Al2 Ge2 O7 (P21/c) by r2SCAN -> bulk modulus B 133 GPa
intermetallic Zr6NiBi2 (P-62m) by r2SCAN -> bulk modulus B 112 GPa
cobalt oxide (Co2O3) (Pbcn) by r2SCAN -> bulk modulus B 287 GPa
Br1 Cd2 Sb1 (I-42d) by r2SCAN -> bulk modulus B 28 GPa